We ran r2SCAN on IrNi<sub>6</sub>Ca<sub>3</sub>B<sub>2</sub> (R-3m, #166) and found that its free-carrier plasma frequency is 2.83 eV, its r.m.s. Fermi speed is 2.70 ×10⁵ m/s, its figure of merit ρ<sub>0λ</sub> is 18.2 ×10⁻¹⁶ Ω m², its lowest free-carrier plasma energy is 2.59 eV, its highest plasma frequency ω<sub>p</sub> in any direction is 3.25 eV and its ρλ product along the best axis is 14.6 ×10⁻¹⁶ Ω m².

When Sc<sub>3</sub>YLa (C2/m, #12) is calculated with r2SCAN, the free-carrier plasma frequency is 1.83 eV, the r.m.s. Fermi speed is 1.62 ×10⁵ m/s, the figure of merit ρ<sub>0λ</sub> is 26.0 ×10⁻¹⁶ Ω m², the lowest free-carrier plasma energy is 1.53 eV, the highest plasma frequency ω<sub>p</sub> in any direction is 2.02 eV and the ρλ product along the best axis is 21.7 ×10⁻¹⁶ Ω m².

We ran r2SCAN on Pt<sub>3</sub>Mg<sub>3</sub>Y<sub>2</sub>La (Amm2, #38) and found that its free-carrier plasma frequency is 3.02 eV, its r.m.s. Fermi speed is 3.32 ×10⁵ m/s, its figure of merit ρ<sub>0λ</sub> is 19.7 ×10⁻¹⁶ Ω m², its lowest free-carrier plasma energy is 2.37 eV, its highest plasma frequency ω<sub>p</sub> in any direction is 3.91 eV and its ρλ product along the best axis is 11.7 ×10⁻¹⁶ Ω m².

When PtCaSr<sub>2</sub> (Cmcm, #63) is calculated with r2SCAN+rVV10, the free-carrier plasma frequency is 2.06 eV, the r.m.s. Fermi speed is 3.70 ×10⁵ m/s, the figure of merit ρ<sub>0λ</sub> is 45.8 ×10⁻¹⁶ Ω m², the lowest free-carrier plasma energy is 1.64 eV, the highest plasma frequency ω<sub>p</sub> in any direction is 2.36 eV and the ρλ product along the best axis is 38.1 ×10⁻¹⁶ Ω m².

We ran r2SCAN on NpPu2N3 (Immm) and found that its free-carrier plasma frequency is 1.07 eV, its r.m.s. Fermi speed is 0.94 ×10⁵ m/s, its figure of merit ρ<sub>0λ</sub> is 43.1 ×10⁻¹⁶ Ω m², its lowest free-carrier plasma energy is 0.52 eV, its highest plasma frequency ω<sub>p</sub> in any direction is 1.39 eV and its ρλ product along the best axis is 23.1 ×10⁻¹⁶ Ω m².

We ran r2SCAN on SrRhPtAl5 (Imm2) and found that its free-carrier plasma frequency is 4.83 eV, its r.m.s. Fermi speed is 6.53 ×10⁵ m/s, its figure of merit ρ<sub>0λ</sub> is 14.5 ×10⁻¹⁶ Ω m², its lowest free-carrier plasma energy is 3.95 eV, its highest plasma frequency ω<sub>p</sub> in any direction is 5.59 eV and its ρλ product along the best axis is 11.2 ×10⁻¹⁶ Ω m².

We ran r2SCAN on SnGaY (P3m1, #156) and found that its free-carrier plasma frequency is 1.52 eV, its r.m.s. Fermi speed is 7.01 ×10⁵ m/s, its figure of merit ρ<sub>0λ</sub> is 155 ×10⁻¹⁶ Ω m², its lowest free-carrier plasma energy is 1.50 eV, its highest plasma frequency ω<sub>p</sub> in any direction is 1.58 eV and its ρλ product along the best axis is 148 ×10⁻¹⁶ Ω m².

When Fe<sub>2</sub>ZrP<sub>2</sub> (I4/mmm, #139) is calculated with r2SCAN, the free-carrier plasma frequency is 3.55 eV, the r.m.s. Fermi speed is 4.15 ×10⁵ m/s, the figure of merit ρ<sub>0λ</sub> is 17.3 ×10⁻¹⁶ Ω m², the lowest free-carrier plasma energy is 3.39 eV, the highest plasma frequency ω<sub>p</sub> in any direction is 3.86 eV and the ρλ product along the best axis is 15.7 ×10⁻¹⁶ Ω m².

We ran r2SCAN on Al<sub>3</sub>ZnTi<sub>12</sub> (P4/mmm, #123) and found that its free-carrier plasma frequency is 2.42 eV, its r.m.s. Fermi speed is 1.98 ×10⁵ m/s, its figure of merit ρ<sub>0λ</sub> is 18.3 ×10⁻¹⁶ Ω m², its lowest free-carrier plasma energy is 2.31 eV, its highest plasma frequency ω<sub>p</sub> in any direction is 2.61 eV and its ρλ product along the best axis is 16.4 ×10⁻¹⁶ Ω m².

We ran r2SCAN on Pt<sub>4</sub>RhW (Pmmm, #47) and found that its free-carrier plasma frequency is 5.14 eV, its r.m.s. Fermi speed is 4.77 ×10⁵ m/s, its figure of merit ρ<sub>0λ</sub> is 9.63 ×10⁻¹⁶ Ω m², its lowest free-carrier plasma energy is 3.13 eV, its highest plasma frequency ω<sub>p</sub> in any direction is 7.15 eV and its ρλ product along the best axis is 5.17 ×10⁻¹⁶ Ω m².

We ran r2SCAN on Ir<sub>2</sub>FeW (Pmmm, #47) and found that its free-carrier plasma frequency is 6.15 eV, its r.m.s. Fermi speed is 5.92 ×10⁵ m/s, its figure of merit ρ<sub>0λ</sub> is 8.35 ×10⁻¹⁶ Ω m², its lowest free-carrier plasma energy is 5.01 eV, its highest plasma frequency ω<sub>p</sub> in any direction is 7.42 eV and its ρλ product along the best axis is 5.85 ×10⁻¹⁶ Ω m².

We ran r2SCAN on Au<sub>3</sub>Ag<sub>4</sub>Ge (Immm, #71) and found that its free-carrier plasma frequency is 6.60 eV, its r.m.s. Fermi speed is 9.96 ×10⁵ m/s, its figure of merit ρ<sub>0λ</sub> is 11.7 ×10⁻¹⁶ Ω m², its lowest free-carrier plasma energy is 5.72 eV, its highest plasma frequency ω<sub>p</sub> in any direction is 7.02 eV and its ρλ product along the best axis is 10.5 ×10⁻¹⁶ Ω m².